Simulation summary

Crystal, Symmetry, Case, Theory, Result
MoReTe4, P-6m2, -, rev-vdW-DF2, lattice parameter along the a axis 3.605 Å; lattice constant c 13.74 Å; density ρ 8.514 g/cc; average nearest-neighbour interatomic distance 2.726 Å; shortest bond length from Mo to its first coordination sphere 2.749 Å; d_max from Mo to its first coordination shell 2.749 Å
TaNbVN3, "P3m1, no. 156", at 8 GPa, GGA-PBEsol, lattice parameter along the a axis 2.879 Å; lattice constant c 16.02 Å; density ρ 10.59 g/cc; average nearest-neighbour interatomic distance 2.123 Å; shortest bond length from N to its first coordination sphere 2.067 Å; d_max from N to its first coordination shell 2.173 Å
GdPtCu5, "Pnma, no. 62", -, PBE+U, lattice parameter along the a axis 8.631 Å; lattice parameter b 4.940 Å; lattice constant c 10.09 Å
CdSnPSb, "R3m, no. 160", at 4 GPa, GGA-PBEsol, lattice parameter along the a axis 4.267 Å; lattice constant c 21.24 Å; density ρ 5.710 g/cc; average nearest-neighbour interatomic distance 2.561 Å; shortest bond length from P to its first coordination sphere 2.486 Å; d_max from P to its first coordination shell 2.606 Å